GeSi in P-6m2 by r2SCAN+rVV10 -> shear modulus μ 62 GPa, Young's modulus 150 GPa
Ba$_{3}$Si$_{2}$Po$_{6}$ in R$\bar{3}$c, #167 by r²SCAN -> shear modulus μ 10 GPa, Young's modulus 26 GPa
ZrGeO4 in I41/a by r²SCAN -> shear modulus μ 98 GPa, Young's modulus 256 GPa
Cu3MoAsSe3 in Pma2 by r²SCAN -> shear modulus μ 26 GPa, Young's modulus 65 GPa
BaSc$_{2}$Se$_{4}$ in Pnma, #62 by r²SCAN -> shear modulus μ 35 GPa, Young's modulus 87 GPa
Ga(OH)$_{2}$Cl in P2$_{1}$/c, #14 by r²SCAN -> shear modulus μ 15 GPa, Young's modulus 38 GPa
Li$_{2}$YBiTe in R$\bar{3}$m, #166 by r2SCAN+D4 -> shear modulus μ 13 GPa, Young's modulus 32 GPa
TiRu2OsAl2 in P4/mmm by r²SCAN -> shear modulus μ 117 GPa, Young's modulus 301 GPa
TiSn3O8 in P2 by r2SCAN+rVV10 -> shear modulus μ 92 GPa, Young's modulus 241 GPa
Ti$_{7}$Al$_{3}$B$_{20}$ in Pmmm, #47 by r²SCAN -> shear modulus μ 228 GPa, Young's modulus 522 GPa
Th$_{3}$O$_{4}$Te$_{2}$ in I4/mmm, #139 by r2SCAN+rVV10 -> shear modulus μ 46 GPa, Young's modulus 108 GPa
β-Li3TaO4 in C2/c by r²SCAN -> shear modulus μ 65 GPa, Young's modulus 161 GPa